Computed values

Q: What does harmonic transition-state theory on rev-vdW-DF2 give for *CH3C(CH2)CHC(CH2)CH2 → *CH3C(CH)CHC(CH2)CH2 + *H over Ru(10-15) (remark: this method missed its lab check on barriers)?
A: The log10 k_fwd (s⁻¹) at 200 °C is 6.6, the log10 k_fwd (s⁻¹) at 300 °C is 7.8, the log10 k_fwd (s⁻¹) at 400 °C is 8.7 and the log10 kb (s⁻¹ per site, unit coverages) at 300 °C is 8.2.

Q: What does DD-PBE0 on HSE06 geometries give for Sn on Ga's site next to a vacancy of Ga in InGaZnO4 (space group P2/m) (Ga and Zn ordered in rows, charge -1, spin 1/2, about C1 symmetry, nucleus: Zn with 4 O at 1.91 to 1.98 Å, 2.3 Å from the atom with the most spin) (remark: this charge is never the stable one; the isotropic part lacks core polarization)?
A: The ⁶⁷Zn isotropic hyperfine interaction A_iso is -25.4 MHz and the axial component (A∥ − A_iso)/2 of the ⁶⁷Zn hyperfine tensor is 3.12 MHz.

Task: estimate the HSE06 on r²SCAN geometries result for SiO2 (silica) (space group P3_121, No. 152) (α-quartz structure, in tension along [10-10], other stresses relaxed) (remark: the same calculation in r2SCAN missed its lab check; another distortion may set in much earlier).
Answer: ideal strength in tension, estimated at the strain where the r2SCAN stress peaks 69.8 GPa

Q: What does PBEsol ΔSCF on r²SCAN+rVV10 geometries give for an O atom (bonded to C; 4.1 Å above the adsorbate-free surface's top heavy atom) of intact adsorbed Mo(CO)6 on bare Si(100), with buckled dimers (p(2×2)) (coverage 0.85 per nm²) (remark: its lab check passed, but had no case like this; at best metastable, as a reacted form is lower; less sure, as electrons probably drifted into a level that the hole pulls down)?
A: The BE(O 1s) relative to E_vac of the surface prior to adsorption (single-line experimental calibration) is 538.83 eV.